First-principles data

Crystal, Space group, Case, Method, Surface energy [J/m2]
Nd2Co3Al9, Cmcm, "(001) surface, no spin", r2SCAN, 1.56
SrZrN₂, P4/nmm, (101)-oriented surface, r2SCAN+rVV10, 1.34
La2Cu2Sn, P4/mbm, (110) surface, r2SCAN, 0.97
Ta3Al2C, P4132, (110) surface, r2SCAN, 2.51
CaLu₂Co₉, R-3m, (0001)-oriented surface, r2SCAN, 1.88
Y₂CH, R-3m, (0001)-oriented surface, PBEsol, 0.76
MnPt2, I41/amd, (112) surface, r2SCAN, 2.06
LaRhGa₄, Cmcm, (112)-oriented surface, r2SCAN, 1.10